Simulation summary

With OFR2, we obtain for MoNiCu [I4mm] a density of states within about 0.2 eV of the Fermi level of 0.662 states/eV per atom and a mean Fermi velocity of 4.515 10⁵ m/s. With RPA@r²SCAN, we obtain for Ti3NbB4 [Cm] an energy of mixing from NbB and TiB in the Cmcm structure of -5.361 meV/atom.